[Boltzmann transport at a constant relaxation time (r2SCAN's bands fitted to HSE06's, with spin-orbit coupling)] Ag3AuIn2Ga2Te8 in P-4, temperature: 900, bands: hse06, doping: 19: thermoelectric power from the band structure alone for 10¹⁹ electrons/cm³ at 900 K = -153 μV/K, electron conductivity effective mass at 900 K and a carrier concentration of 10¹⁹ cm⁻³ = 0.13 m_0, Nv*K* (n-type, 10¹⁹ cm⁻³, 900 K) = 0.6, peak thermoelectric power factor (PF) for electrons at 900 K with a constant relaxation time of 10 fs = 5.4 μW/(cm K²), (S²σ)_max for electron doping along the highest-PF axis (CRTA, τ = 10 fs, T = 900 K) = 5.5 μW/(cm K²), thermoelectric power factor (PF) anisotropy ratio, best/worst axis, with electron doping optimized for the best axis (T = 900 K) = 1.1
[Boltzmann transport at a constant relaxation time (r2SCAN's bands fitted to HSE06's, with spin-orbit coupling)] ScGeSbTe4 in Pnma, temperature: 900, bands: hse06, doping: 19: thermoelectric power from the band structure alone for 10¹⁹ electrons/cm³ at 900 K = -408 μV/K, electron conductivity effective mass at 900 K and a carrier concentration of 10¹⁹ cm⁻³ = 0.34 m_0, Nv*K* (n-type, 10¹⁹ cm⁻³, 900 K) = 9.3, peak thermoelectric power factor (PF) for electrons at 900 K with a constant relaxation time of 10 fs = 115.3 μW/(cm K²), (S²σ)_max for electron doping along the highest-PF axis (CRTA, τ = 10 fs, T = 900 K) = 190.2 μW/(cm K²), thermoelectric power factor (PF) anisotropy ratio, best/worst axis, with electron doping optimized for the best axis (T = 900 K) = 11.0